lone Al adatom on biaxially stretched graphene (1.5% tensile strain) by transition-state theory on rev-vdW-DF2 with r2SCAN+rVV10's prefactor (remark: the same calculation in r2SCAN+rVV10 missed its lab check on barriers; only a scale, as the barrier is under 3 kT) -> hopping rate per path in the easiest direction at 100 °C 1.1e+11 s⁻¹, hopping rate per path in the easiest direction at 250 °C 2.6e+11 s⁻¹, hopping rate per path in the easiest direction at 400 °C 4.2e+11 s⁻¹
single Au adatom on one-layer MoTe<sub>2</sub> by transition-state theory on PBEsol with r2SCAN+rVV10's prefactor (remark: the same calculation in r2SCAN+rVV10 missed its lab check on barriers) -> hopping rate per path in the easiest direction at 25 °C 4.1e+09 s⁻¹, hopping rate per path in the easiest direction at 100 °C 1.3e+10 s⁻¹, hopping rate per path in the easiest direction at 250 °C 5.3e+10 s⁻¹
single fluorine atom on the (100) face of gold by transition-state theory on PBEsol with r2SCAN+rVV10's prefactor (remark: the same calculation in r2SCAN+rVV10 missed its lab check on barriers) -> hopping rate per path in the easiest direction at 25 °C 9.3e+09 s⁻¹, hopping rate per path in the easiest direction at 100 °C 3.2e+10 s⁻¹, hopping rate per path in the easiest direction at 250 °C 1.3e+11 s⁻¹
one Mn atom adsorbed on the Mo(110) slab with an applied equibiaxial tensile strain of 3% by transition-state theory on PBEsol with r2SCAN+rVV10's prefactor (remark: not checked against measurements) -> hopping rate per path in the easiest direction at 25 °C 1.4e+07 s⁻¹, hopping rate per path in the easiest direction at 100 °C 1.5e+08 s⁻¹, hopping rate per path in the easiest direction at 250 °C 2.4e+09 s⁻¹, hopping rate per path in the easiest direction at 400 °C 1.1e+10 s⁻¹
a single F adatom on monolayer h-BN by transition-state theory on r2SCAN+rVV10 (remark: this method missed its lab check on barriers) -> hopping rate per path in the easiest direction at 25 °C 14000 s⁻¹, hopping rate per path in the easiest direction at 100 °C 1.1e+06 s⁻¹, hopping rate per path in the easiest direction at 250 °C 1.5e+08 s⁻¹, hopping rate per path in the easiest direction at 400 °C 2.3e+09 s⁻¹
single chromium atom on the (111) face of platinum by transition-state theory on PBEsol with r2SCAN+rVV10's prefactor (remark: the same calculation in r2SCAN+rVV10 missed its lab check on barriers) -> hopping rate per path in the easiest direction at 25 °C 8.5e+09 s⁻¹, hopping rate per path in the easiest direction at 100 °C 2.7e+10 s⁻¹, hopping rate per path in the easiest direction at 250 °C 1e+11 s⁻¹
single indium atom on the (0001) face of zirconium by transition-state theory on RPBE with PBEsol's prefactor (remark: the same calculation in r2SCAN+rVV10 missed its lab check on barriers; the program warned about an electronic state; the slab's magnetism may be an artefact; only a scale, as the barrier is under 3 kT) -> hopping rate per path in the easiest direction at 100 °C 1.1e+11 s⁻¹, hopping rate per path in the easiest direction at 250 °C 2.5e+11 s⁻¹, hopping rate per path in the easiest direction at 400 °C 3.8e+11 s⁻¹
single adatom of Co on Cu(111) with one quarter of its top-layer sites taken by Ir by transition-state theory on PBEsol with r2SCAN+rVV10's prefactor (remark: not checked against measurements; the added element's arrangement is assumed) -> hopping rate per path in the easiest direction at 25 °C 5.7 s⁻¹, hopping rate per path in the easiest direction at 100 °C 1300 s⁻¹, hopping rate per path in the easiest direction at 250 °C 600000 s⁻¹, hopping rate per path in the easiest direction at 400 °C 1.8e+07 s⁻¹
a single Ta adatom on Rh(111) under 1.5% of biaxial compression by transition-state theory on RPBE with PBEsol's prefactor (remark: not checked against measurements) -> hopping rate per path in the easiest direction at 25 °C 1.4e+06 s⁻¹, hopping rate per path in the easiest direction at 100 °C 2.5e+07 s⁻¹, hopping rate per path in the easiest direction at 250 °C 6.6e+08 s⁻¹, hopping rate per path in the easiest direction at 400 °C 4.1e+09 s⁻¹
single zirconium atom on the (110) face of niobium by transition-state theory on PBEsol with r2SCAN+rVV10's prefactor (remark: the same calculation in r2SCAN+rVV10 missed its lab check on barriers; only a scale, as the barrier is under 3 kT) -> hopping rate per path in the easiest direction at 400 °C 8e+10 s⁻¹
single antimony atom on the (110) face of tungsten by transition-state theory on PBEsol with r2SCAN+rVV10's prefactor (remark: the same calculation in r2SCAN+rVV10 missed its lab check on barriers) -> hopping rate per path in the easiest direction at 25 °C 17 s⁻¹, hopping rate per path in the easiest direction at 100 °C 2900 s⁻¹, hopping rate per path in the easiest direction at 250 °C 1e+06 s⁻¹, hopping rate per path in the easiest direction at 400 °C 2.6e+07 s⁻¹
a single Al adatom on Ag(100) by transition-state theory on r2SCAN+rVV10 (remark: this method missed its lab check on barriers) -> hopping rate per path in the easiest direction at 25 °C 810 s⁻¹, hopping rate per path in the easiest direction at 100 °C 78000 s⁻¹, hopping rate per path in the easiest direction at 250 °C 1.4e+07 s⁻¹, hopping rate per path in the easiest direction at 400 °C 2.6e+08 s⁻¹
Al self-adatom on Al(111) with 25 at.% Cr in the outermost layer by transition-state theory on RPBE with PBEsol's prefactor (remark: not checked against measurements; the added element's arrangement is assumed) -> hopping rate per path in the easiest direction at 25 °C 5.1e+09 s⁻¹, hopping rate per path in the easiest direction at 100 °C 1.4e+10 s⁻¹
a single Na adatom on Ni(100) by transition-state theory on RPBE (remark: the same calculation in r2SCAN+rVV10 missed its lab check on barriers; only a scale, as the barrier is under 3 kT) -> hopping rate per path in the easiest direction at 25 °C 1e+11 s⁻¹, hopping rate per path in the easiest direction at 100 °C 1.8e+11 s⁻¹, hopping rate per path in the easiest direction at 250 °C 3.5e+11 s⁻¹, hopping rate per path in the easiest direction at 400 °C 5e+11 s⁻¹
a single Ni adatom on bare α-Al2O3(0001) by transition-state theory on rev-vdW-DF2 with r2SCAN+rVV10's prefactor (remark: the same calculation in r2SCAN+rVV10 missed its lab check on barriers; relaxed in another spin state, of nearly the same energy; functionals disagree on its spin) -> hopping rate per path in the easiest direction at 25 °C 1.1e+06 s⁻¹, hopping rate per path in the easiest direction at 100 °C 2.3e+07 s⁻¹, hopping rate per path in the easiest direction at 250 °C 7.5e+08 s⁻¹, hopping rate per path in the easiest direction at 400 °C 5.2e+09 s⁻¹
a single Sb adatom on monolayer 1T-HfS2 by transition-state theory on HSE06//r2SCAN+rVV10 (remark: the same calculation in r2SCAN+rVV10 missed its lab check on barriers; the prefactor is assumed, and may be tenfold off) -> hopping rate per path in the easiest direction at 25 °C 9.1e+07 s⁻¹, hopping rate per path in the easiest direction at 100 °C 1.1e+09 s⁻¹, hopping rate per path in the easiest direction at 250 °C 1.9e+10 s⁻¹, hopping rate per path in the easiest direction at 400 °C 1e+11 s⁻¹
single Cr adatom on one-layer MoSe<sub>2</sub> by transition-state theory on HSE06//r2SCAN+rVV10 with r2SCAN+rVV10's prefactor (remark: the same calculation in r2SCAN+rVV10 missed its lab check on barriers; only a scale, as the barrier is under 3 kT) -> hopping rate per path in the easiest direction at 400 °C 3.3e+11 s⁻¹
a single Ag adatom on monolayer 1T-PtS2 by transition-state theory on PBEsol with r2SCAN+rVV10's prefactor (remark: the same calculation in r2SCAN+rVV10 missed its lab check on barriers) -> hopping rate per path in the easiest direction at 25 °C 8e+08 s⁻¹, hopping rate per path in the easiest direction at 100 °C 3.6e+09 s⁻¹, hopping rate per path in the easiest direction at 250 °C 2e+10 s⁻¹, hopping rate per path in the easiest direction at 400 °C 5.2e+10 s⁻¹
isolated Mo adatom on monolayer WSe<sub>2</sub> under 1.5% biaxial tensile strain by transition-state theory on r2SCAN+rVV10 (remark: this method missed its lab check on barriers; only a scale, as the barrier is under 3 kT) -> hopping rate per path in the easiest direction at 100 °C 1.4e+11 s⁻¹, hopping rate per path in the easiest direction at 250 °C 2.8e+11 s⁻¹, hopping rate per path in the easiest direction at 400 °C 4.2e+11 s⁻¹
single aluminum atom on the (110) face of vanadium by transition-state theory on RPBE with PBEsol's prefactor (remark: the same calculation in r2SCAN+rVV10 missed its lab check on barriers; the slab's magnetism may be an artefact; only a scale, as the barrier is under 3 kT) -> hopping rate per path in the easiest direction at 100 °C 1.8e+11 s⁻¹, hopping rate per path in the easiest direction at 250 °C 3.9e+11 s⁻¹, hopping rate per path in the easiest direction at 400 °C 6e+11 s⁻¹
single tin adatom on a bare ZrN(100) surface by transition-state theory on RPBE with r2SCAN+rVV10's prefactor (remark: the same calculation in r2SCAN+rVV10 missed its lab check on barriers; the program warned about an electronic state) -> hopping rate per path in the easiest direction at 25 °C 5.2e-08 s⁻¹, hopping rate per path in the easiest direction at 100 °C 0.00051 s⁻¹, hopping rate per path in the easiest direction at 250 °C 18 s⁻¹, hopping rate per path in the easiest direction at 400 °C 6100 s⁻¹
single indium adatom on a bare TaC(100) surface by transition-state theory on RPBE with r2SCAN+rVV10's prefactor (remark: the same calculation in r2SCAN+rVV10 missed its lab check on barriers) -> hopping rate per path in the easiest direction at 25 °C 1.9e+09 s⁻¹, hopping rate per path in the easiest direction at 100 °C 6.3e+09 s⁻¹, hopping rate per path in the easiest direction at 250 °C 2.5e+10 s⁻¹
single niobium adatom on a bare NiAl(110) surface by transition-state theory on rev-vdW-DF2 with r2SCAN+rVV10's prefactor (remark: the same calculation in r2SCAN+rVV10 missed its lab check on barriers) -> hopping rate per path in the easiest direction at 25 °C 23 s⁻¹, hopping rate per path in the easiest direction at 100 °C 5400 s⁻¹, hopping rate per path in the easiest direction at 250 °C 2.7e+06 s⁻¹, hopping rate per path in the easiest direction at 400 °C 8.6e+07 s⁻¹
a single Na adatom on bare α-quartz SiO2(0001), closed by siloxane bridges by transition-state theory on rev-vdW-DF2 (remark: the same calculation in r2SCAN+rVV10 missed its lab check on barriers; the search for paths was incomplete; a saddle lies slightly off the traced path; the prefactor is assumed, and may be tenfold off; only a scale, as the barrier is under 3 kT) -> hopping rate per path in the easiest direction at 400 °C 1.2e+12 s⁻¹